With scalar-relativistic r2SCAN, we obtain for an isolated pair of neutral Xe and Hg atoms (lowest electronic state found, relative to the separate atoms) (remark: not checked against measurements) a potential energy of interaction with the atoms 0.4 Å apart of 9123.4 eV, a potential energy of interaction with the atoms 0.45 Å apart of 6399.8 eV, a potential energy of interaction with the atoms 0.5 Å apart of 4649.0 eV, a potential energy of interaction with the atoms 0.6 Å apart of 2611.6 eV, a potential energy of interaction with the atoms 0.7 Å apart of 1519.7 eV and a potential energy of interaction with the atoms 0.8 Å apart of 925.9 eV.

Calculations on the reaction F* + H* → HF(g) (recombinative desorption) at an atom of a step's edge and the lower terrace's nearest (Si-F and C-H) on otherwise hydrogen-terminated 4H-SiC(000-1) surface with steps one bilayer high (2.62 nm² cell) with HSE06-D3(BJ)//r2SCAN+rVV10 with a ωB97M-V cluster correction (remark: not checked against measurements; a state with two lone dangling bonds may have a lower, spin-polarized form) yield a reaction energy to the adsorbed products, before desorption of 4.79 eV.

With transition-state theory on optB88-vdW//r2SCAN+rVV10, we obtain for WF6 adsorbed on a full inhibitor layer of acetic acid (bound by AcOH + OH* → C2H3O2* + H2O; 3.4 per nm²), less one molecule per cell, on amorphous SiO2 with 4.1 OH per nm² (1.45 nm² cell, gas at 10 Pa) (remark: not checked against measurements; one patch of a glass that a learned potential made; the slab has a lower form; with estimated vibrations) a lg θeq for molecular adsorption at 400 °C, with no reactions considered of -8.6.

With r2SCAN, we obtain for an O atom (bonded to 2 In and 2 Zn; 3.91 Å from the defect) at an O vacancy holding one H (charge +1; as H on metal; the missing O was bonded to 1 In and 3 Zn; nearest metals Zn at 2.0 Å, Zn at 2.0 Å, In at 2.4 Å, Zn at 2.4 Å and Zn at 3.2 Å) in amorphous In-Zn oxide (In:Zn = 1:3) (remark: such values missed their lab check; a learned potential made the glass) a ¹⁷O NMR quadrupolar coupling parameter C_Q of 3.63 MHz and an electric field gradient asymmetry parameter of 0.46.

With optB88-vdW//rev-vdW-DF2, we obtain for the reaction Ti(CH3)* → Ti* + CH3* on Si-terminated TiSi(210) (axes b < c < a) (remark: the same calculation in rev-vdW-DF2 missed its lab check) a barrier height from the adsorbed reactant to the transition state of 1.00 eV.

With RPBE on r2SCAN geometries, we obtain for Ru_Rh at the (111) intrinsic stacking fault in Rh (rhodium) (space group Fm-3m) (remark: not checked against measurements) an E_seg at the site nearest the fault plane, negative for binding of -0.043 eV.

Calculations on an In atom (bonded to 6 O; 3.12 Å from the defect) at interstitial H (charge +1; as a hydroxyl; nearest metals Ga at 2.5 Å, Ga at 2.5 Å, In at 2.7 Å, In at 2.7 Å and In at 3.0 Å) in melt-quenched amorphous InGaZnO4 (quench rate 3 K/ps) with r2SCAN (remark: such values missed their lab check, which had only other elements; a learned potential made the glass) yield a quadrupole coupling constant C_Q of ¹¹⁵In of 280 MHz and an electric field gradient asymmetry parameter of 0.23.

With rev-vdW-DF2//r2SCAN+rVV10, we obtain for the reaction PH3(g) + H* → PH2* + H2(g) (exchange with a surface group; the two bonds swap partners) at a surface Si atom on H-covered Si(001)-2×1, strained by +1.5% in its plane (2.44 nm² cell) (remark: not checked against measurements) a pre-reaction adsorption energy, negative when bound of -0.23 eV, a ΔE_rxn from the separated reactants to the separated products of -0.30 eV, a reaction energy from separated reactants to adsorbed products, before desorption of -0.35 eV and an E_des of the gaseous product of 0.04 eV.